DFT results

When AsGe2SbSe5 (#156) is calculated with rev-vdW-DF2, the volume is 23.9 Å³/atom.